When the gas-phase dissociation IrMeF3⁻ → IrF3⁻ + CH3 is calculated with ωB97M-V//ωB97X-D3(BJ) (remark: not checked against measurements; a ground state's spin is unsure), the dissociation energy at 0 K is 2.97 eV.
When the reaction [C5H7O2]* + MoCl5 → Cl* + [C5H7O2]MoCl4* at a full inhibitor layer of acetylacetone (enol) (bound by Hacac + OH* → C5H7O2* + H2O; 3.3 per nm²) on non-crystalline HfO2 with 6.7 surface OH groups per square nanometer (1.19 nm² of surface per supercell) is calculated with r2SCAN+rVV10 (remark: one patch of a glass that a learned potential made), the Bader charge of the reacting Hf atom at the transition state is 2.70 e.